First-principles data

PBE run on trigonal Te in P3221, +3.6% uniaxial strain along [0001] finished: wavenumber of the lowest-lying optical phonon at the Brillouin zone centre (negative if imaginary) = 77.38 1/cm
r²SCAN+rVV10 run on Li4CuCoO4 in P2/m finished: net spin moment = 0.33 μB per atom
GFN1-xTB (tight binding) run on C14GeSn in P-4m2, tetragonal, -1% (001) biaxial strain finished: calculated lowest direct bandgap = 3.544 eV
PBE+D3(BJ) run on I6ZnZr in R3, rhombohedral finished: directional harmonic mean hole mass ⟨1/mh*⟩⁻¹ = 0.654 m₀
PBE+D3(BJ) run on AlAs3Ga2 in Cm, monoclinic (remark: doubtful: it includes the strain energy of another functional's geometry) finished: relative energy vs. Imm2 ordering = -0.292 meV atom⁻¹
PBE0@PBE run on HfMoO5 in Pm, monoclinic, +1.5% uniaxial strain parallel to [100] finished: calculated lowest direct bandgap = 3.503 eV
SevenNet-0 (machine-learned potential) run on MgO4Sr3 in P4/mmm, tetragonal finished: single-crystal elastic constant C44 = 52.12 GPa, Hill-averaged Poisson ratio = 0.241, polycrystalline P-wave velocity = 5.853 km s⁻¹, vt (polycrystal) = 3.421 km s⁻¹, Debye characteristic temperature from elastic data = 448.1 K
PBE run on FeNi2 in Cmmm, orthorhombic finished: mean density of states in a window of roughly ±0.4 eV centred on EF = 0.898 states/eV per atom, spin polarisation of the electronic states near the Fermi level = -59.40 %, largest atomic spin magnetic moment = 2.756 Bohr magnetons, relative energy vs. I4/mmm ordering = -17.89 meV atom⁻¹
PBEsol run on Fe4Co3Ni in Pmm2, +1% biaxial strain in the (010) plane finished: mean density of states in a window of roughly ±0.2 eV centred on EF = 1.074 states/eV per atom, spin polarisation of the electronic states near the Fermi level = -54.37 %, largest atomic spin magnetic moment = 2.540 Bohr magnetons, mean biaxial stress (tension positive) = 4.108 GPa
PBEsol run on YSc2InN4 in I-4m2, -2% uniaxial strain along [110] finished: lattice parameter a = 4.591 Å, unit-cell edge length c = 9.291 Å, crystallographic density Dx = 5.933 g/cm3, average nearest-neighbor distance = 2.242 Å, minimum first-shell coordination distance d_min of Y = 2.298 Å, largest Y–ligand distance in the first coordination shell = 2.401 Å
PBE run on YNbO4 in P-4m2 finished: directional harmonic mean hole mass ⟨1/mh*⟩⁻¹ = 1.524 m₀
PBEsol run on O4SiZr in Pnc2, orthorhombic, constrained to the ZrTiO4 lattice finished: me* = 1.15 m₀
PBE run on CuPt-ordered Ga2PAs in R3m finished: crystallographic density Dx = 4.579 g/cm3, average nearest-neighbor distance = 2.411 Å, lattice parameter a = 3.977 Å, unit-cell edge length c = 19.49 Å, average of the 4 shortest interatomic distances from the Ga site = 2.436 Å
PBE+U run on B3CoNa3O7 in P-1, triclinic finished: heat of formation = -2.39 eV/atom
Stillinger-Weber (force field) run on Hg2S6TeZn5 in R3m, rhombohedral, (0001) in-plane biaxial strain of +2%, no out-of-plane cell relaxation finished: strain-induced change in total energy = 12.71 meV atom⁻¹, mean biaxial stress (tension positive) = 4.278 GPa
HSE06@PBE run on Ge3N8Si3 in R3, rhombohedral, -0.5% uniaxial strain parallel to [0001] finished: calculated electronic band gap = 4.34 eV